Computed values

Task: estimate the LAK on r²SCAN geometries result for heavily doped GaAs (F-43m) with 3.12% substitution of As by N ([N] = 6.9×10²⁰ cm⁻³) (periodic dopants in the neutral charge state, lattice vectors of the r2SCAN-relaxed undoped host, spin-orbit effects omitted) (remark: not checked against measurements).
Answer: VBM shift upon doping, with host-core alignment -0.032 eV, unfolded spectral weight of the valence band maximum 95 % and N character of the VBM 1.3 %

Q: What does LAK on r²SCAN geometries give for Si-substituted InP (F-43m, In-site dopant fraction 6.25%, dopant concentration 1.2×10²¹ cm⁻³) (without spin-orbit coupling, r2SCAN+rVV10 cell size and shape kept as before doping, periodically spaced neutral dopants) (remark: not checked against measurements)?
A: The VBM shift upon doping, with host-core alignment is -0.111 eV, the unfolded spectral weight of the valence band maximum is 93 %, the Si character of the VBM is 0.6 %, the CBM energy of the doped crystal relative to the pristine CBM, after alignment at the host cores is -0.226 eV, the CBM spectral weight is 92 % and the atom-projected weight of Si at the conduction band edge E_C is 4.2 %.

Q: What does LAK on r²SCAN geometries give for GaN (hexagonal, P63mc) with 6.25% Be occupancy on the Ga site (2.7×10²¹ cm⁻³) (periodic dopants in the neutral charge state, lattice vectors of the r2SCAN-relaxed undoped host, spin-orbit effects omitted) (remark: not checked against measurements)?
A: The VBM shift upon doping, with host-core alignment is 0.149 eV, the unfolded spectral weight of the valence band maximum is 92 %, the Be character of the VBM is 0.9 %, the CBM energy of the doped crystal relative to the pristine CBM, after alignment at the host cores is 0.172 eV, the CBM spectral weight is 99 % and the atom-projected weight of Be at the conduction band edge E_C is 0.9 %.

Q: What does TASK on r²SCAN geometries give for InGaZnO4 (R3m) with Ta on 6.25% of the In sites (7.7×10²⁰ cm⁻³) (crystal with Ga and Zn in separate layers, periodic array of neutral dopants, at the undoped r2SCAN lattice, no spin-orbit coupling) (remark: not checked against measurements)?
A: The VBM shift upon doping, with host-core alignment is 0.010 eV, the unfolded spectral weight of the valence band maximum is 99 %, the Ta character of the VBM is 0.0 %, the CBM energy of the doped crystal relative to the pristine CBM, after alignment at the host cores is -0.056 eV, the CBM spectral weight is 99 % and the atom-projected weight of Ta at the conduction band edge E_C is 1.3 %.

Q: What does TASK on r²SCAN geometries give for ZnO (hexagonal, P63mc) with 2.78% Br occupancy on the O site (1.2×10²¹ cm⁻³) (periodic dopants in the neutral charge state, lattice vectors of the r2SCAN-relaxed undoped host, spin-orbit effects omitted) (remark: not checked against measurements)?
A: The VBM shift upon doping, with host-core alignment is 0.008 eV, the unfolded spectral weight of the valence band maximum is 91 %, the Br character of the VBM is 0.4 %, the CBM energy of the doped crystal relative to the pristine CBM, after alignment at the host cores is -0.039 eV, the CBM spectral weight is 97 % and the atom-projected weight of Br at the conduction band edge E_C is 0.9 %.

Task: estimate the TASK on r²SCAN geometries result for cubic SiC (3C, F-43m) with 6.25% of the silicon atoms replaced by tellurium (3.0×10²¹ cm⁻³) (periodic dopants in the neutral charge state, lattice vectors of the r2SCAN-relaxed undoped host, spin-orbit effects omitted) (remark: not checked against measurements).
Answer: VBM shift upon doping, with host-core alignment -0.215 eV, unfolded spectral weight of the valence band maximum 97 %, Te character of the VBM 1.7 %, CBM energy of the doped crystal relative to the pristine CBM, after alignment at the host cores -0.457 eV, CBM spectral weight 97 % and atom-projected weight of Te at the conduction band edge E_C 18 %

Q: What does TASK on r²SCAN geometries give for heavily doped InAs (F-43m) with 3.7% substitution of As by O ([O] = 6.6×10²⁰ cm⁻³) (without spin-orbit coupling, r2SCAN+rVV10 cell size and shape kept as before doping, periodically spaced neutral dopants) (remark: not checked against measurements; its carriers are neither clearly free nor bound)?
A: The VBM shift upon doping, with host-core alignment is -0.063 eV, the unfolded spectral weight of the valence band maximum is 91 % and the O character of the VBM is 0.8 %.

Q: What does r²SCAN give for Zr-doped ZnO (P63mc, 2.08% of Zn sites substituted, 8.8×10²⁰ cm⁻³) (periodic dopants in the neutral charge state, lattice vectors of the r2SCAN-relaxed undoped host, spin-orbit effects omitted) (remark: not checked against measurements)?
A: The VBM shift upon doping, with host-core alignment is -0.010 eV, the unfolded spectral weight of the valence band maximum is 87 %, the Zr character of the VBM is 0.1 %, the CBM energy of the doped crystal relative to the pristine CBM, after alignment at the host cores is -0.031 eV, the CBM spectral weight is 98 % and the atom-projected weight of Zr at the conduction band edge E_C is 0.8 %.

Task: estimate the LAK on r²SCAN geometries result for 0.463 at.% In-substituted Ge (Fd-3m, impurity density 2.0×10²⁰ cm⁻³) (non-SOC calculation, ordered array of neutral impurities, host at its undoped r2SCAN lattice constants, conduction band edge defined at L) (remark: not checked against measurements).
Answer: VBM shift upon doping, with host-core alignment 0.051 eV, unfolded spectral weight of the valence band maximum 95 %, In character of the VBM 1.7 %, CBM energy of the doped crystal relative to the pristine CBM, after alignment at the host cores 0.021 eV, CBM spectral weight 99 % and atom-projected weight of In at the conduction band edge E_C 0.2 %

Task: estimate the r²SCAN on r²SCAN+rVV10 geometries result for WS2 (2H polytype, P63/mmc) containing 3.7×10²⁰ Cl atoms per cm³ on 1% of its S lattice sites (layered bulk crystal, periodic neutral dopants, pristine r2SCAN+rVV10 cell, no SOC) (remark: not checked against measurements; its carriers are neither clearly free nor bound).
Answer: VBM shift upon doping, with host-core alignment -0.016 eV, unfolded spectral weight of the valence band maximum 99 % and Cl character of the VBM 0.1 %

Q: What does r²SCAN give for Be-substituted InAs (F-43m, In-site dopant fraction 6.25%, dopant concentration 1.1×10²¹ cm⁻³) (without spin-orbit coupling, r2SCAN+rVV10 cell size and shape kept as before doping, periodically spaced neutral dopants) (remark: not checked against measurements)?
A: The VBM shift upon doping, with host-core alignment is 0.054 eV, the unfolded spectral weight of the valence band maximum is 96 %, the Be character of the VBM is 0.7 %, the CBM energy of the doped crystal relative to the pristine CBM, after alignment at the host cores is 0.126 eV, the CBM spectral weight is 99 % and the atom-projected weight of Be at the conduction band edge E_C is 2.1 %.

Q: What does r²SCAN give for heavily doped SiGe (F-43m) with 1.56% substitution of Si by Bi ([Bi] = 3.7×10²⁰ cm⁻³) (ordered alloy, neutral dopants in a periodic supercell, undoped r2SCAN lattice parameters, without SOC) (remark: not checked against measurements)?
A: The VBM shift upon doping, with host-core alignment is -0.014 eV, the unfolded spectral weight of the valence band maximum is 99 %, the Bi character of the VBM is 1.3 %, the CBM energy of the doped crystal relative to the pristine CBM, after alignment at the host cores is -0.041 eV, the CBM spectral weight is 93 % and the atom-projected weight of Bi at the conduction band edge E_C is 3.3 %.

Task: estimate the TASK on r²SCAN geometries result for 0.781 at.% C-substituted Ge (Fd-3m, impurity density 3.4×10²⁰ cm⁻³) (non-SOC calculation, ordered array of neutral impurities, host at its undoped r2SCAN lattice constants, conduction band edge defined at L) (remark: not checked against measurements).
Answer: VBM shift upon doping, with host-core alignment -0.010 eV, unfolded spectral weight of the valence band maximum 98 %, C character of the VBM 0.6 %, CBM energy of the doped crystal relative to the pristine CBM, after alignment at the host cores -0.070 eV, CBM spectral weight 90 % and atom-projected weight of C at the conduction band edge E_C 1.0 %

Q: What does TASK on r²SCAN geometries give for heavily doped GaAs (F-43m) with 3.12% substitution of Ga by C ([C] = 6.9×10²⁰ cm⁻³) (periodic dopants in the neutral charge state, lattice vectors of the r2SCAN-relaxed undoped host, spin-orbit effects omitted) (remark: not checked against measurements)?
A: The VBM shift upon doping, with host-core alignment is -0.018 eV, the unfolded spectral weight of the valence band maximum is 97 % and the C character of the VBM is 0.5 %.

Q: What does r²SCAN on r²SCAN+rVV10 geometries give for MoSe2 (2H polytype, P63/mmc) containing 6.7×10²⁰ P atoms per cm³ on 2.08% of its Se lattice sites (layered bulk crystal, periodic neutral dopants, pristine r2SCAN+rVV10 cell, no SOC) (remark: not checked against measurements)?
A: The VBM shift upon doping, with host-core alignment is 0.122 eV, the unfolded spectral weight of the valence band maximum is 86 %, the P character of the VBM is 5.9 %, the CBM energy of the doped crystal relative to the pristine CBM, after alignment at the host cores is 0.032 eV, the CBM spectral weight is 98 % and the atom-projected weight of P at the conduction band edge E_C is 0.2 %.

Q: What does r²SCAN give for silicon (space group Fd-3m) with a substitutional tin concentration of 1.5×10²¹ atoms/cm³ (3.12 at.%) (periodic dopants in the neutral charge state, lattice vectors of the r2SCAN-relaxed undoped host, spin-orbit effects omitted) (remark: not checked against measurements)?
A: The VBM shift upon doping, with host-core alignment is 0.065 eV, the unfolded spectral weight of the valence band maximum is 96 %, the Sn character of the VBM is 8.0 %, the CBM energy of the doped crystal relative to the pristine CBM, after alignment at the host cores is 0.002 eV, the CBM spectral weight is 98 % and the atom-projected weight of Sn at the conduction band edge E_C is 4.8 %.